DFT results

At the r2SCAN level, YRh3C (Pm-3m, no. 221) shows a minimum over directions of the r2SCAN phonon-limited resistivity ρ at 300 K of 25.03 micro-ohm cm.

At the r2SCAN level, Li4Mg (R-3m) shows a minimum over directions of the r2SCAN phonon-limited resistivity ρ at 300 K of 9.12 micro-ohm cm.

At the r2SCAN level, HfZrN2 (R-3m) shows a minimum over directions of the r2SCAN phonon-limited resistivity ρ at 300 K of 17.71 micro-ohm cm.

According to r2SCAN, RhPd3Sb8 (P2/m, no. 10) has a minimum over directions of the r2SCAN phonon-limited resistivity ρ at 300 K of 17.33 micro-ohm cm.

At the r2SCAN level, Zr3InN (Cmcm, no. 63) shows a minimum over directions of the r2SCAN phonon-limited resistivity ρ at 300 K of 17.06 micro-ohm cm, a resistivity ratio of the least conductive to the most conductive direction at the r2SCAN level of 5.38, a phonon-limited resistivity at 77 K from the Ziman formula (r2SCAN) of 4.67 micro-ohm cm, a temperature coefficient of resistivity (TCR) due to electron-phonon scattering at 300 K, calculated with r2SCAN of 0.379 % per K, a Drude mean free time of electrons at 300 K from the r2SCAN functional of 11.6 fs and an unscreened plasma frequency ωp from the r²SCAN functional of 3.55 eV.

According to r2SCAN, Sc4TaN5 (I4/m, no. 87) has a minimum over directions of the r2SCAN phonon-limited resistivity ρ at 300 K of 21.95 micro-ohm cm, a resistivity ratio of the least conductive to the most conductive direction at the r2SCAN level of 1.09, a phonon-limited resistivity at 77 K from the Ziman formula (r2SCAN) of 2.32 micro-ohm cm, a temperature coefficient of resistivity (TCR) due to electron-phonon scattering at 300 K, calculated with r2SCAN of 0.447 % per K, a Drude mean free time of electrons at 300 K from the r2SCAN functional of 8.1 fs and an unscreened plasma frequency ωp from the r²SCAN functional of 5.18 eV.

At the r2SCAN level, Ti5Si2C3 (R-3m) shows a minimum over directions of the r2SCAN phonon-limited resistivity ρ at 300 K of 14.18 micro-ohm cm.

At the r2SCAN level, La3Bi2Te (C2/m, no. 12) shows a minimum over directions of the r2SCAN phonon-limited resistivity ρ at 300 K of 26.91 micro-ohm cm, a resistivity ratio of the least conductive to the most conductive direction at the r2SCAN level of 1.01, a phonon-limited electrical resistivity at 77 K from the Ziman formula of 5.42 micro-ohm cm, a temperature coefficient of resistivity (TCR) due to electron-phonon scattering at 300 K, calculated with r2SCAN of 0.346 % per K, a Drude mean free time of electrons at 300 K from the r2SCAN functional of 17.2 fs and an unscreened plasma frequency ωp from the r²SCAN functional of 3.24 eV.

According to r2SCAN, Hf4BN3 (Pm-3m, no. 221) has a minimum over directions of the r2SCAN phonon-limited resistivity ρ at 300 K of 20.97 micro-ohm cm, a resistivity ratio of the least conductive to the most conductive direction at the r2SCAN level of 1.00, a phonon-limited resistivity at 77 K from the Ziman formula (r2SCAN) of 2.67 micro-ohm cm, a temperature coefficient of resistivity (TCR) due to electron-phonon scattering at 300 K, calculated with r2SCAN of 0.425 % per K, a Drude mean free time of electrons at 300 K from the r2SCAN functional of 7.1 fs and an unscreened plasma frequency ωp from the r²SCAN functional of 5.75 eV.

At the r2SCAN level, Hf2NbC3 (P-3m1, no. 164) shows a minimum over directions of the r2SCAN phonon-limited resistivity ρ at 300 K of 26.19 micro-ohm cm.

According to r2SCAN, Pt3Si (Pnma, no. 62) has a minimum over directions of the r2SCAN phonon-limited resistivity ρ at 300 K of 29.41 micro-ohm cm.

At the r2SCAN level, Ho3P2S (Immm, no. 71) shows a minimum over directions of the r2SCAN phonon-limited resistivity ρ at 300 K of 13.78 micro-ohm cm.

At the r2SCAN level, Ba2Cd6Sn3 (P-62m) shows a minimum over directions of the r2SCAN phonon-limited resistivity ρ at 300 K of 67.39 micro-ohm cm.

At the r2SCAN level, LaMg3Ga2 (C2/m, no. 12) shows a minimum over directions of the r2SCAN phonon-limited resistivity ρ at 300 K of 34.62 micro-ohm cm.

According to r2SCAN, YScNi (P21/m, no. 11) has a minimum over directions of the r2SCAN phonon-limited resistivity ρ at 300 K of 76.85 micro-ohm cm.

At the r2SCAN level, Sc4Ir7Ge6 (Im-3m, no. 229) shows a minimum over directions of the r2SCAN phonon-limited resistivity ρ at 300 K of 54.55 micro-ohm cm.